DFT results

When a neutral Ga vacancy (site 1 of 3) in Ga3BN3P [P3m1] (32-atom cell) is calculated with DFT-PBEsol (remark: doubtful: the moment doesn't fit the electron count, so bands are partly filled on this k-mesh), the net spin magnetisation per cell is 2 Bohr magnetons and the highest spin moment of any atom is 0.476 Bohr magnetons.
When the C_{N} defect in P4N3Cl11 [R3] (1 in every 6 substituted) is calculated with r²SCAN+rVV10, the net spin magnetisation per cell is 1 Bohr magnetons and the highest spin moment of any atom is 0.402 Bohr magnetons.
When the Vac_{P}[0] defect (site 1 of 2) in ordered GaP0.5As0.5 [Pmc21] (periodic cell with 32 atoms) is calculated with r²SCAN+D4 (remark: doubtful), the net spin magnetisation per cell is 0.333 Bohr magnetons and the highest spin moment of any atom is 0.041 Bohr magnetons.
We ran DFT (r2SCAN) on the Ta_{V} defect in magnesium vanadium oxide MgVO3 [Cmcm] (1 in every 6 substituted) (remark: doubtful) and found that its net spin magnetisation per cell is 6 Bohr magnetons.
When the Vac_{Pd}[0] defect in palladium tin selenide PdSnSe3 [C2/m] (periodic cell with 30 atoms) is calculated with DFT (r2SCAN), the net spin magnetisation per cell is 2 Bohr magnetons and the highest spin moment of any atom is 0.288 Bohr magnetons.
When a vanadium atom occupying a Ge lattice site in post-perovskite magnesium metagermanate (1 in every 6 substituted) is calculated with DFT-PBEsol, the net spin magnetisation per cell is 1 Bohr magnetons and the highest spin moment of any atom is 0.805 Bohr magnetons.
When the F_{O} defect (next to 2 Ni and 1 Te) in NiTeO4 [P21/c] (1 in every 24 substituted) is calculated with DFT-PBEsol (remark: doubtful: the moment doesn't fit the electron count, so bands are partly filled on this k-mesh), the net spin magnetisation per cell is 0.721 Bohr magnetons and the highest spin moment of any atom is 1.453 Bohr magnetons.
When I substituting for Se (site 1 of 3) in BaYBSe4 [P21/m] (1 in 16) is calculated with mBEEF, the net spin magnetisation per cell is 0.999 Bohr magnetons and the highest spin moment of any atom is 0.240 Bohr magnetons.
When the Ca_{Na} defect in NaH2I [P21/m] (doped with 25% calcium) is calculated with r²SCAN+D3(BJ), the net spin magnetisation per cell is 1 Bohr magnetons and the highest spin moment of any atom is 0.184 Bohr magnetons.
When the Co_{Ru} defect in osmium ruthenium phosphide OsRuP4 [P2/m] (1 in every 8 substituted) is calculated with r²SCAN+rVV10, the net spin magnetisation per cell is 1 Bohr magnetons and the highest spin moment of any atom is 0.780 Bohr magnetons.
We ran r²SCAN+rVV10 on a neutral vanadium-on-Sc antisite in scandium vanadium fluoride ScVF6 [Fm-3m] (periodic cell with 32 atoms) and found that its net spin magnetisation per cell is 10 Bohr magnetons and its highest spin moment of any atom is 1.851 Bohr magnetons.
We ran DFT (r2SCAN) on the Vac_{Be}[0] defect in BeO (beryllium oxide) [Pm-3n] (periodic cell with 48 atoms) and found that its net spin magnetisation per cell is 2 Bohr magnetons and its highest spin moment of any atom is 0.360 Bohr magnetons.
We ran WC on the Vac_{Cl}[0] defect in NaICl2 [R-3m] (periodic cell with 28 atoms) (remark: doubtful: the moment doesn't fit the electron count, so bands are partly filled on this k-mesh) and found that its net spin magnetisation per cell is 0.611 Bohr magnetons and its highest spin moment of any atom is 0.082 Bohr magnetons.
We ran r²SCAN+rVV10 on the P_{S} defect (5-fold site) in barium zirconium sulfide Ba6ZrS8 [Fm-3m] (1 in every 16 substituted) and found that its net spin magnetisation per cell is 1 Bohr magnetons and its highest spin moment of any atom is 0.520 Bohr magnetons.
We ran DFT-PBEsol on the N_{i}[0] defect in CsCdN3O6 [R3] (periodic cell with 33 atoms) and found that its net spin magnetisation per cell is 1 Bohr magnetons and its highest spin moment of any atom is 0.159 Bohr magnetons.
When the Ag_{Zn} defect in ZnAl2GeN4 [I-42m] (1 in every 5 substituted) is calculated with DFT (r2SCAN), the net spin magnetisation per cell is 1 Bohr magnetons and the highest spin moment of any atom is 0.239 Bohr magnetons.